{"formula": "amorphous phase of In-Ga-Zn-O with 2:1:3 cation stoichiometry", "case": "In atom (with a share of the trapped electrons; neighbours O at 2.12, 2.12, 2.17 and 2.21 Å; nearest metal Ga at 2.83 Å; 1.94 Å from the defect) at an O vacancy (charge 0; the missing O was bonded to 1 In, 2 Ga and 1 Zn; nearest metals Ga at 1.5 Å, In at 1.9 Å, Zn at 2.0 Å, Ga at 2.4 Å and In at 3.2 Å)", "xc": "LAK ΔSCF on r²SCAN geometries", "remark": "not checked against measurements; a learned potential made the glass", "XPS chemical shift ΔEb of the In 3d level relative to its mean in the defect-free film [eV]": -0.39}
{"formula": "NHNH adsorbed on HfN(100) exposing both Hf and N atoms", "xc": "detailed balance with unit sticking on RPBE//rev-vdW-DF2", "remark": "the same calculation in rev-vdW-DF2 missed its lab check on binding energies; the program warned about an electronic state", "common logarithm of the desorption rate coefficient k_des in s⁻¹ at 200 °C": -8.2, "common logarithm of the desorption rate coefficient k_des in s⁻¹ at 300 °C": -3.9, "common logarithm of the desorption rate coefficient k_des in s⁻¹ at 400 °C": -0.9}
{"formula": "amorphous InGaZnO4 of low density (5.53 g/cm³)", "case": "In atom (bonded to 5 O at 2.09 to 2.21 Å), defect-free, quenched sample 7", "xc": "LAK on r²SCAN geometries", "remark": "such values missed their lab check, which had only other elements; a learned potential made the glass", "QCC C_Q for In-115 [MHz]": -126}
{"formula": "one Pd atom on free-standing pristine monolayer 1T-ZrS2", "case": "where it lands", "xc": "r²SCAN+rVV10", "remark": "this method missed its lab check", "perpendicular distance from the mid-plane of the sheet [Å]": 2.03}
{"formula": "B at the Σ3 (111)[1-10] symmetric tilt grain boundary in fcc Rh", "case": "one solute atom per 0.75 nm²", "xc": "RPBE", "remark": "the same calculation in r2SCAN missed its lab check", "segregation energy from interstitial solution in bulk rhodium to the energetically most favourable site (negative if bound) [eV]": 0.00}
{"formula": "surface reaction Al(CH3)3I_ads → Al(CH3)3_ads + I_ads on single-crystal Cu(111)", "xc": "optB88-vdW//rev-vdW-DF2", "remark": "the same calculation in rev-vdW-DF2 missed its lab check; an adsorbate has partly split; only an estimate, as no saddle converged", "transition-state energy relative to the adsorbed reactant [eV]": 0.08}
{"formula": "amorphous Ta2O5 with 4.7 OH per nm²", "case": "reaction [C5H13O2Si]* + Ru(tmm)(CO)3 → [C5H13O2Si]Ru(tmm)(CO)2* + CO (Ru(tmm)(CO)3 = tricarbonyl(trimethylenemethane)ruthenium) at a full inhibitor layer of trimethoxy(propyl)silane (bound by Si(nPr)(OMe)3 + H* → SiC5H13O2* + CH4O; 1.6 per nm²), less one molecule per cell,, 1.27 nm² cell", "xc": "ωB97M-V//r²SCAN+rVV10", "remark": "not checked against measurements; an unconfirmed saddle; one patch of a glass that a learned potential made; the slab has a lower form", "ETS − E(separated reactants) [eV]": 1.18, "Ea from the adsorbed state [eV]": 1.94}
{"formula": "the gas-phase reaction Hf(vinyl)(OMe)3 → HfH(OMe)3 + C2H2", "xc": "r²SCAN-D4//PBE0-D3(BJ)", "remark": "not checked against measurements", "one-step enthalpic barrier at 298 K [kJ/mol]": 199.3}
{"formula": "clean cobalt (0001) surface", "case": "reaction AlMe2(OiPr) → C5H12AlO* + H* (by C-H scission; AlMe2(OiPr) = isopropoxodimethylaluminium), 0.84 nm² periodic slab, gas held at 10 Pa", "xc": "transition-state theory on optB88-vdW//r²SCAN+rVV10", "remark": "r2SCAN+rVV10 missed its lab check on sticking probabilities; assumes that the H is carried off; with estimated vibrations", "log10 of the net turnover frequency in s⁻¹ at 150 °C, neglecting competing reactions": 4.4, "log10 of the net turnover frequency in s⁻¹ at 250 °C, neglecting competing reactions": 4.3, "log10 of the net turnover frequency in s⁻¹ at 350 °C, neglecting competing reactions": 4.3, "log10 of the net turnover frequency in s⁻¹ at 450 °C, neglecting competing reactions": 4.3}
{"formula": "gas-phase reaction ZnF2 → ZnF + F", "xc": "CCSD(T)//PBE0-D3(BJ)", "BDE_298 [kJ/mol]": 506.2}
{"formula": "amorphous indium gallium zinc oxide (In:Ga:Zn = 3:2:1 in atomic ratio) with interstitial hydrogen", "xc": "DD-PBE0", "remark": "a learned potential made the glass; not checked against measurements", "σ[ε(+1/-1)] over sites (q = -1: hydride only) [eV]": 0.16}
{"formula": "hexacoordinate site on the (01-12) face of GaF3", "case": "reaction Ga* + F* + SiCl4(g) → GaCl* + SiFCl3(g) at a top Ga atom (originally bonded to 6 F), 2.01 nm² surface cell", "xc": "HSE06-D3(BJ)//r²SCAN+rVV10", "remark": "not checked against measurements", "ΔE of ligand uptake [eV]": -0.75}
{"formula": "bare hexagonal La2O3(0001)", "case": "C atom (in C3H9Si; bonded to 3 H and Si; one of 2 alike) of the adsorbed product of the step SiMe3(NMe2) → SiMe3* + NMe2*, coverage 0.83 per nm²", "xc": "r²SCAN on r²SCAN+rVV10 geometries", "remark": "the product may have lower forms; a little less sure, as it converged slowly", "Bader charge of C with the core hole (hole charge included) [e]": -1.42, "number of electrons gained by the adsorbate on core-hole formation from Bader analysis, which overestimates the charge transfer": 0.14}
{"formula": "C substituting for Si close to the interface between SiO2 and 4H-SiC(1-100)", "case": "4-fold C-coordinated site in 4H-SiC, 2.0 Å away from interface 1", "xc": "HSE06", "remark": "one site in one model; one charge is only metastable; this method missed its lab check", "-1/-2 CTL referenced to the 4H-SiC VBM [eV]": 3.51, "-1/-2 transition level below the CBM of 4H-SiC [eV]": -0.38, "thermodynamic transition level ε(-1/-2) relative to the valence band maximum of amorphous SiO2 [eV]": 5.67, "EC − Et (-1/-2, a-SiO2) [eV]": 1.81}
{"formula": "zinc oxide", "sg": "P6_3mc", "case": "glide on (0001) with slip vector 1/3[1-100], glide set, p = 10×10²⁰ cm⁻³", "xc": "LDA on r²SCAN geometries", "remark": "not checked against measurements", "γus (normal relaxation only) [mJ/m²]": 1034, "generalized stacking fault energy (GSFE) at the end of the slip path, relaxed only normal to the fault plane [mJ/m²]": 51.0}
{"formula": "a-Al2O3 slab with 7.2 surface OH per nm²", "case": "reaction O-H* + WCl5 → O-WCl4* + HCl, 1.11 nm² supercell", "xc": "HSE06-D3(BJ)//r²SCAN+rVV10", "remark": "not checked against measurements; one patch of a glass that a learned potential made; the slab has a lower form", "energy of the adsorbed products relative to the separated reactants [eV]": -2.36, "reaction energy including product desorption, relative to the separated reactants [eV]": -1.86, "energy cost of desorbing the volatile by-product [eV]": 0.50}
{"formula": "a free-standing (111) film of 5 cation layers cut from cubic (Fm-3m) ZrO2", "case": "at +1.5% biaxial strain, bare, held to its symmetry", "xc": "r²SCAN on r²SCAN+rVV10 geometries", "remark": "not checked against measurements; keeps its phase only while its symmetry is held", "surface energy σ (mean of both faces, relative to the equally strained crystal) [J m⁻²]": 1.2, "formation energy from unstrained monoclinic (P21/c) bulk [meV per cation]": 512.3, "unsigned vacuum potential jump ΔV_vac between opposite faces [eV]": 0.00}
{"formula": "gas-phase reaction SiCl4(AsH3) → SiCl4 + AsH3", "xc": "r²SCAN-D4//PBE0-D3(BJ)", "remark": "not checked against measurements; a ligand is only loosely held", "BDE_298 [kJ/mol]": 1.8}
{"formula": "amorphous oxide of Ga and Zn in the atomic ratio 1:1", "case": "O atom (bonded to 1 Ga and 3 Zn; 2.89 Å from the defect) at an O vacancy holding one H (charge +1; as H on metal; the missing O was bonded to 3 Ga; nearest metals Ga at 1.7 Å, Ga at 2.0 Å, Ga at 2.7 Å, Zn at 3.2 Å and Zn at 3.2 Å)", "xc": "LAK on r²SCAN geometries", "remark": "such values missed their lab check; a learned potential made the glass", "¹⁷O C_Q [MHz]": 2.69}
{"formula": "decomposition AlI4* → AlI3* + I* over Al-terminated γ-TiAl(110)", "xc": "r²SCAN+rVV10//rev-vdW-DF2", "remark": "the same calculation in rev-vdW-DF2 missed its lab check; the slab's lower magnetic state isn't used; a reactant or product has no intact minimum", "transition-state energy relative to the adsorbed reactant [eV]": 0.05}
{"formula": "adsorbed BCl3 on fluorinated monoclinic-phase HfO2(001) with a bridging F density of 7.6 nm⁻²", "case": "adsorbed as the whole molecule, 0.95 per square nanometre", "xc": "HSE06-D3//r²SCAN+rVV10", "remark": "not checked against measurements; partly dissociated, with a bond stretched by over 18%; one of several forms of this termination; the surface is metastable, as it has a lower form", "E_slab+ads − E_slab − E_ads,free [eV]": -1.55}
{"formula": "Cu2O(111) (clean surface)", "case": "surface O atom (bonded to 4 Cu; 2.5 Å below the surface's top heavy atom; one of 4 alike)", "xc": "HSE06 ΔSCF on r²SCAN+rVV10 geometries", "remark": "its lab check passed, but had no case like this; another termination may be more stable; the surface is metastable, as it has a lower form", "O 1s core ionization energy (vacuum-level reference, calibrated using one measured peak) [eV]": 535.51, "XPS chemical shift of O 1s from the substrate component [eV]": -0.16}
{"formula": "substitutional germanium on an titanium site in a-TiN", "case": "site average", "xc": "r²SCAN", "remark": "a learned potential made the glass", "net atomic charge of Ge from Bader analysis [e]": 1.12, "atoms-in-molecules (AIM) volume of Ge [Å³]": 13.0, "local moment on the Ge atom [Bohr magnetons]": 0.0, "nearest-neighbour distance from Ge [Å]": 1.93}
{"formula": "low quartz (silica)", "case": "vacancy on the Si sublattice (V_Si), N↑ − N↓ equivalent to 1 μB at q = -3 and 0 μB at q = -4, higher-lying local minimum at q = -4", "xc": "HSE06", "remark": "an unsure charge correction; one vibration describes it poorly; such values missed their lab check", "electron–phonon coupling strength (Huang–Rhys factor) in charge state -3, from the geometry of charge state -4": 47, "accepting-mode phonon energy ħΩ for charge state -3, along the -3/-4 configuration coordinate [meV]": 20, "electron–phonon coupling strength (Huang–Rhys factor) in charge state -4, from the geometry of charge state -3": 75, "accepting-mode phonon energy ħΩ for charge state -4, along the -3/-4 configuration coordinate [meV]": 21, "PL FWHM (0 K, hole capture, initial charge -4) [eV]": 0.50}
{"formula": "B2 adsorbed on Co/Si-terminated CoSi(100)", "xc": "optB88-vdW//rev-vdW-DF2", "remark": "the same calculation in rev-vdW-DF2 missed its lab check; the surface itself rearranges", "E_form using BH3 gas and H2 gas as references [eV]": -1.43}
{"formula": "Ni1 P1 Rh1", "sg": "P-62m", "xc": "r²SCAN", "unit-cell parameter a [Å]": 5.923, "length of lattice vector c [Å]": 3.505}
{"formula": "tungsten", "sg": "Pm-3n", "case": "H–vacancy complex, lowest-energy W site, H coordinated by 4 W", "xc": "r²SCAN+rVV10 on rescaled r²SCAN geometries", "ZPE-uncorrected E_bind(H_i–vacancy) with attraction taken as positive [eV]": 0.94, "H–vacancy binding energy (relative to interstitial H, positive for attraction, with r2SCAN ZPE correction) [eV]": 1.03}
{"formula": "fluorinated β-Ga2O3(010), with 11.6 F per nm²", "case": "reaction Ga* + 3 F* + 2 H(Me2amd)(g) → Ga vacancy + GaF(Me2amd)2(g) + 2 HF(g) (Me2amd = N,N'-dimethylacetamidinate) at a top Ga atom (originally bonded to 3 F and 2 O), 1.37 nm² cell", "xc": "rev-vdW-DF2//r²SCAN+rVV10", "remark": "r2SCAN+rVV10 missed its lab check on which materials etch; the surface is metastable, as it has a lower form", "overall energy of reaction per atom etched [eV]": 3.58}
{"formula": "O vacancy with added N near the amorphous SiO2/amorphous InGaZnO4 interface", "case": "in the amorphous InGaZnO4, 0.7 Å away from interface 2", "xc": "HISS", "remark": "one site in one model; shallow levels aren't counted; includes a wider rearrangement of the stack; its depth differs with its charge", "equilibrium charge state for EF = E_VBM of a-InGaZnO4 [e]": 3, "equilibrium defect charge in the n-type limit, EF = EC of amorphous InGaZnO4 [e]": -1}
{"formula": "N2 adsorbed on β-Si3N4(0001) with 6.0 F and 6.0 NH per nm²", "case": "coverage 0.67 per nm², intact", "xc": "HSE06-D3//r²SCAN+rVV10", "remark": "not checked against measurements", "E_slab+ads − E_slab − E_ads,free [eV]": -0.16}
{"formula": "4H-SiC (space group P6₃mc) in which As replaces 6.25% of the Si atoms (3.0×10²¹ cm⁻³)", "case": "neutral dopant in a periodic supercell, quasi-cubic site with 4 C neighbors, undoped r2SCAN lattice parameters, 3m site symmetry, without SOC", "xc": "LAK on r²SCAN geometries", "remark": "the same calculation in HSE06 missed its lab check; another form is close in energy, and other methods may prefer it", "rigid-band optical mass m*_opt along c of the undoped crystal at matched electron density [mₑ]": 1.39, "optical effective mass normal to c of the undoped host at the same electron density in the rigid-band approximation [mₑ]": 0.398}
{"formula": "the reaction N2H4* → 2 NH2* on Mo(110) precovered with 1.1 PhEt per nm²", "case": "1.75 nm² cell, PhEt: ethylbenzene", "xc": "rev-vdW-DF2", "remark": "not checked against measurements", "reaction energy at infinite separation of the adsorbed species [eV]": -2.74}